Computed values

| Crystal | Space group | Theory | Remark | Maximum zone-center phonon frequency (no LO-TO splitting) [cm^-1] |
|---|---|---|---|---|
| LaPdTe | P-6m2 | rev-vdW-DF2 | without LO-TO splitting | 186 |
| MgHg3S4 | C2/m | SevenNet-l3i5 (machine-learned potential) | without LO-TO splitting | 327 |
| ScCo2In | Fm-3m | SevenNet-l3i5 (machine-learned potential) | without LO-TO splitting | 184 |
| Li2TlPO4 | I-42m | r2SCAN+D4 | without LO-TO splitting | 988 |